First-principles data

Compound	Symmetry	Method	Lowest principal resistivity ρ_min at 300 K (phonon scattering only) [micro-ohm cm]
Pt2Al3	P-3m1	r2SCAN	5.07